Calculated properties

r²SCAN predicts that Ti on AlAs(001) has an interface energy per unit area of -0.239 J/m².
r²SCAN predicts that VSi2 on an InAs(001) substrate has an interface energy per unit area of 1.58 J/m².